Calculated properties

formula	space group	system	method	remark	result
Ca3Ir4Si4	I-43m	relaxed using the r2SCAN functional	r2SCAN + SOC	-	mean Fermi velocity v_F 2.91 ×10⁵ m/s
CHC(O)CHCO adsorbed on Co(0001)	-	-	r2SCAN+rVV10//rev-vdW-DF2	the same calculation in rev-vdW-DF2 missed its lab check	formation energy referenced to gas-phase CH4, H2O and H2 6.47 eV
otherwise bare GaP(001)(2×4) mixed-dimer surface	-	reaction PH3(g) + CH3* → PH2* + CH4(g) (exchange with a surface group; the molecule's H atom bonds to the surface group's C atom, and the rest of the molecule stays on the surface) at a surface Ga atom, neighbouring P atom carrying H, lateral cell area 2.36 nm²	r2SCAN+rVV10	-	zero-point energy correction to the activation energy from the adsorbed state -0.10 eV; ZPE contribution to the saddle-point energy relative to the separated reactants -0.04 eV; ΔE_ZPE of adsorption, prior to reaction 0.06 eV; ΔZPE of reaction (separated reactants → separated products) 0.06 eV
amorphous InGaZnO4 of low density (5.24 g/cm³)	-	O atom (bonded to 2 In and 1 Ga at 1.84 to 2.14 Å), defect-free, quenched sample 7	r2SCAN with semicore states	such values missed their lab check; a learned potential made the glass	oxygen-17 quadrupolar coupling C_Q 5.03 MHz
layered hexagonal (held flat) GaN with Sc on 25% of the cation sites, with the dopants filling whole columns along c	-	stress-free, Ga36Sc12N48 cell	r²SCAN	not checked against measurements	energy above the wurtzite phase 289.2 meV per formula unit
OH/H-terminated Ge(100)-(2×1) (one of each per dimer, all OH on the same side of the dimer row)	-	band of the bend of OH bonded to Ge (2 modes per cell) at the reacting site after the step O-H* + MoO2Cl2 → O-MoO2Cl* + HCl, 1.3 nm² supercell	PBEsol	not checked against measurements; the product may have lower forms; rough, from few k-points	infrared band strength per cell, summed over the two in-plane axes 560 km/mol
α-cristobalite SiO2(101) with 4.9 single silanols per nm²	-	reaction O-H* + SiPh(OMe)3 → O-SiPh(OMe)2* + MeOH (first ligand exchange), 1.63 nm² cell	transition-state theory on rev-vdW-DF2//r2SCAN+rVV10	r2SCAN+rVV10 missed its lab check on barriers; a higher saddle may lie on the way	log10 of the surface reaction rate constant in s⁻¹, starting from the adsorbed state, at 100 °C -1.0; log10 of the surface reaction rate constant in s⁻¹, starting from the adsorbed state, at 200 °C 1.6; log10 of the surface reaction rate constant in s⁻¹, starting from the adsorbed state, at 300 °C 3.4; log10 of the surface reaction rate constant in s⁻¹, starting from the adsorbed state, at 400 °C 4.6
w-Al0.67Sc0.33N(0001) capacitor (Al(111) electrodes, shorted, V = 0)	-	8 cation planes thick, ordered alloy with zigzag chains of the rarer cation, fcc Al strained to fit the film, abrupt single-domain model, with 1/3 O added for each outermost cation at its top interface, polarized away from the top interface	RPBE on r2SCAN+rVV10 geometries	not checked against measurements; an electrode reconstructed	normal component of the electric field within the film (negative if directed against the polarisation) -4.9 MV/cm
h-BN	P63/mmc	vacancy of N next to interstitial H, at the measured lattice, charge +1, spin 1/2, about Cs symmetry, nucleus: N with 3 B at 1.42 to 1.45 Å, 3.04 Å from the atom with the most spin, mean of 2 alike	HSE06	this charge is never the stable one	isotropic part of the nitrogen-14 hyperfine tensor 2.56 MHz; b(¹⁴N) in A∥ = a + 2b 0.97 MHz; ¹⁴N nuclear quadrupole coupling constant -0.39 MHz; EFG asymmetry parameter η 0.82; site spin magnetisation (Voronoi-cell integration) 0.015 electrons; net s-electron spin within the atom's projector augmented-wave sphere 0.001 electrons
amorphous In-Ga-Zn oxide (In:Ga:Zn = 1:1:4)	-	O atom (neighbours Ga at 1.86 Å (which has 4 O), Zn at 1.97 Å (4 O), In at 2.06 Å (5 O)), defect-free, quenched sample 1	r²SCAN	not checked against measurements; a learned potential made the glass	ΔE_B(O 1s, initial state) with respect to the pristine-film O average -0.03 eV
cleavage of one H atom from adsorbed CH3CNCH3 to form CH3NCCH2* and H* on the Sc/Si termination of ScSi(010) (axes chosen so that c < a < b)	-	-	harmonic transition-state theory on optB88-vdW//rev-vdW-DF2	the same calculation in rev-vdW-DF2 missed its lab check on barriers; the program warned about an electronic state	lg(k_fwd/s⁻¹) at 200 °C 5.4; lg(k_fwd/s⁻¹) at 300 °C 6.5; lg(k_fwd/s⁻¹) at 400 °C 7.3
CCHCHCHCO adsorbed on Rh(211)	-	-	RPBE//rev-vdW-DF2	the same calculation in rev-vdW-DF2 missed its lab check	formation energy referenced to gas-phase CH4, H2O and H2 6.66 eV
In-Zn-O in the amorphous phase (In:Zn at. ratio 2:1)	-	Zn atom (bonded to 4 O; 1.87 Å from the defect) at an O vacancy (charge +2; the missing O was bonded to 3 In and 1 Zn; nearest metals Zn at 1.9 Å, In at 2.1 Å, In at 2.4 Å, In at 2.9 Å and In at 3.3 Å)	r²SCAN	not checked against measurements; a learned potential made the glass; includes a lasting rearrangement of the glass; without the cell's charged background, about 0.2 eV higher per unit of positive charge; with the core hole its sign may differ	ΔE_B(Zn 1s, initial state) with respect to the pristine-film Zn average 0.08 eV; initial-state ΔBE(Zn 1s) vs. the same atom without the defect -0.09 eV
gaseous Te(SiMe3)F⁺	-	doublet, cation of: fluoro(trimethylsilyl)tellurium	ωB97X-D3(BJ)	-	R_Te–Si 2.618 Å; R_Te–F 1.871 Å; F-Te-Si bond angle 92 deg
wurtzite gallium mononitride	P63mc	Mg_Ga-F_N, charge +1, atom: N with 3 Ga at 1.91 to 1.92 Å and 1 Mg at 1.99 Å, 2.0 Å from the defect	HSE06 ΔSCF on r2SCAN geometries	such values missed their lab check	N 1s XPS chemical shift relative to the defect-free host -0.30 eV
polar orthorhombic (Pca21) ZrO2 with Ge on 6.25% of the cation sites	-	(001) film at 0% biaxial strain, one quasi-random Zr30Ge2O64 cell, uniform polarization reversal through the tetragonal structure	LDA	the same calculation in r2SCAN+rVV10 missed its lab check; real films switch at far lower fields	intrinsic coercive field for forward switching, from the steepest slope of the energy path 9.7 MV/cm; intrinsic E_c from the steepest slope of the path (backward) 7.5 MV/cm